r2SCAN meta-GGA predicts that AgTaF9 (P1) has an E_form of -2.25 eV/atom.